{"formula": "Rh2CdAu3Zn6", "sg": "I4mm", "xc": "SOGGA", "density of states within about 0.4 eV of the Fermi level [states/eV per atom]": 0.268, "energy of mixing from RhAu2Zn3 and RhCd2Zn3 in the P4/mmm structure [meV/atom]": -9.975}